We ran r2SCAN on monoclinic Au2 Cu1 Sn3 (Cm, #8) (biaxially strained by -2% in the (010) plane) and found that its maximum distance from Au to its first-shell neighbors is 2.952 angstrom and its ε_zz (z normal to the (010) plane) is 2.318 %.

When Pt3Cd3Sn2 (Pm) (+2% uniaxial strain along [001]) is calculated with PBE, the volume per atom is 20.9 A^3/atom.